{"formula": "GdSBr", "sg": "R-3m", "xc": "r²SCAN+rVV10", "computed least direct gap [eV]": 2.92}
{"formula": "LiAl3Ti2O9", "sg": "P-3", "xc": "HSE06 hybrid DFT", "computed band gap [eV]": 5.0}
{"formula": "CsRh2Sb2", "sg": "I4/mmm", "case": "(001)-oriented surface", "xc": "r²SCAN+rVV10", "surface energy [J/m²]": 0.4}
{"formula": "Y10Mg11In12O44", "sg": "P-1", "xc": "r2SCAN meta-GGA", "volume [Å³ per atom]": 13}